Computed values

Ba2HgS3 [Pnma], (101) surface, ending in Ba over S, S and S / r²SCAN+rVV10 / surface energy γ: 0.66 J m-2
In<sub>6</sub>S<sub>7</sub>(101) slab [P2<sub>1</sub>/m], outermost layer half a layer of In, subsurface S / DFT-r2SCAN / surface energy γ: 0.31 J m-2
lisiguangite (BiCuPtS<sub>3</sub>), (010) facet, outermost layer BiCuPtS<sub>3</sub>, subsurface BiCuPtS<sub>3</sub> / DFT-r2SCAN / surface energy γ: 0.72 J m-2
SmPdGa(101) slab [Pnma], outermost layer Sm, subsurface Pd, Sm and Ga / DFT-r2SCAN / surface energy γ: 1.07 J m-2